* strontium zirconium selenide (Pnma), at 300 K: r2SCAN+rVV10 frequency below which heat is carried (50%) 50 cm-1, frequency below which heat is carried (90%) 147 cm-1
* HfPtBa2O6 (Fm-3m), hole transport: HSE06+SOC Seebeck coefficient at 600 K (doping 1e+18 per cm³) 778 μV/K, Seebeck coefficient at 600 K (doping 1e+19 per cm³) 580 μV/K, Seebeck coefficient at 600 K (doping 1e+20 per cm³) 382 μV/K, Seebeck coefficient at 600 K (doping 1e+21 per cm³) 189 μV/K
* HfZnN2 (I-42d): DFT-r2SCAN (remark: signs depend on the cell's orientation) ions' part of the Pockels coefficient (r63) -0.96 pm/V, ions' part of the Pockels coefficient (r41) -0.76 pm/V
* HfBi2CaO6 (R3): DFT-r2SCAN mean phonon frequency (Ca) 245 cm-1, mean phonon frequency (Bi) 99 cm-1, mean phonon frequency (Hf) 155 cm-1, mean phonon frequency (O) 372 cm-1
* Hf2CaSrO6 (Pmc21): DFT-r2SCAN strongest infrared line 226 cm-1, strongest infrared line's intensity 1600 km/mol, total infrared intensity 10903 km/mol, highest polar longitudinal frequency 778 cm-1
* Ru2Y5O12 (C2/m), at 300 K: DFT-r2SCAN lattice thermal conductivity (a) 9.5 W/(m K), lattice thermal conductivity (b) 14 W/(m K), lattice thermal conductivity (c) 8.2 W/(m K)
* GaScS3 (Pnma): DFT-HSE06 electronic permittivity 5.11, refractive index 2.26, birefringence 0.194, reflectance below the gap 0.149, electronic polarisability 15.9 Å³ per formula unit
* SrLa3MgAlO8 (Amm2): DFT-r2SCAN strongest infrared line 225 cm-1, strongest infrared line's intensity 2117 km/mol, total infrared intensity 11680 km/mol, highest polar longitudinal frequency 751 cm-1
* RuOF (P42/m): DFT-r2SCAN highest phonon frequency 767 cm-1, highest longitudinal phonon frequency at gamma 767 cm-1, mean phonon frequency 358 cm-1, Debye temperature of the mean phonon frequency 688 K, widest phonon gap 58 cm-1, zero point energy 66.7 meV/atom
* zirconium tungstate (P-3m1), hole transport: r2SCAN+SOC Seebeck coefficient at 600 K (doping 1e+18 per cm³) 848 μV/K, Seebeck coefficient at 600 K (doping 1e+19 per cm³) 650 μV/K, Seebeck coefficient at 600 K (doping 1e+20 per cm³) 452 μV/K, Seebeck coefficient at 600 K (doping 1e+21 per cm³) 254 μV/K
* VInCa2O6 (P21/c): DFT-r2SCAN mean phonon frequency (Ca) 207 cm-1, mean phonon frequency (In) 179 cm-1, mean phonon frequency (V) 299 cm-1, mean phonon frequency (O) 402 cm-1
* AgSnSeF (P4/nmm): HSE06+SOC undoped conductivity over relaxation time (900 K) 0.0020 ×10¹⁸ per Ω m s
* Mg11Cu2O13 (C2/m): DFT-r2SCAN nearest neighbours (Cu–O) 1.97 Å, nearest neighbours (Mg–O) 2.02 Å
* Sn2AgYSe4 (P2/m), hole transport: HSE06+SOC Seebeck coefficient at 900 K (doping 1e+18 per cm³) 498 μV/K, Seebeck coefficient at 900 K (doping 1e+19 per cm³) 477 μV/K, Seebeck coefficient at 900 K (doping 1e+20 per cm³) 284 μV/K, Seebeck coefficient at 900 K (doping 1e+21 per cm³) 106 μV/K
* IrInO4 (P21/c): DFT-r2SCAN states at Fermi level with spin-orbit coupling 0.16 per eV per atom
* skutterudite-type NiSb3: DFT-r2SCAN resistivity rise at 300 K 0.35 % per K, resistivity at 77 K 6.1 μΩ cm, resistivity of 8nm wire along best of three axes at 300 K 47 μΩ cm, current weighted mean free path at 300 K 6.3 nm, Drude lifetime at 300 K 9.9 fs, electronic thermal conductivity by Wiedemann Franz at 300 K 22 W/(m K)
* MoTiC2 (R3m): DFT-r2SCAN rms displacement along one axis at 298 K (Ti) 0.049 Å, rms displacement along one axis at 298 K (Mo) 0.040 Å, rms displacement along one axis at 298 K (C) 0.056 Å
* In2AuSrGe (I4mm): PBEsol+SOC resistivity rise at 300 K 0.34 % per K, resistivity at 77 K 4.0 μΩ cm, resistivity of 8nm wire along best of three axes at 300 K 32 μΩ cm, current weighted mean free path at 300 K 13 nm, Drude lifetime at 300 K 13 fs, electronic thermal conductivity by Wiedemann Franz at 300 K 38 W/(m K)
* SnMg2GeN4 (Pmn21): DFT-r2SCAN calculated non-polar reference's band gap 0.97 eV
* Ag3Sm2RbSe5 (Cmcm): r2SCAN+rVV10 rms displacement along one axis at 298 K (Rb) 0.146 Å, rms displacement along one axis at 298 K (Ag) 0.135 Å, rms displacement along one axis at 298 K (Sm) 0.098 Å, rms displacement along one axis at 298 K (Se) 0.102 Å
* V3MgO6 (P1): r2SCAN+U and HSE06 electronic permittivity 4.91, ionic permittivity 7.30, refractive index 2.22, birefringence 0.243, reflectance below the gap 0.143, electronic polarisability 15.2 Å³ per formula unit
* yttrium indium oxide (P63/mmc): DFT-r2SCAN formation energy -2.83 eV per atom
* BaLaGa3O7 (Cmm2): DFT-r2SCAN largest longitudinal e 0.56 C/m², largest longitudinal d 7.1 pC/N, largest shear d 15.9 pC/N, size of hydrostatic d 2.4 pC/N, largest longitudinal g 66.1 mV m/N, largest thickness coupling k2 2.1 %
* KEuSiS4 (P21): DFT-r2SCAN rms displacement along one axis at 298 K (K) 0.178 Å, rms displacement along one axis at 298 K (Eu) 0.112 Å, rms displacement along one axis at 298 K (Si) 0.109 Å, rms displacement along one axis at 298 K (S) 0.124 Å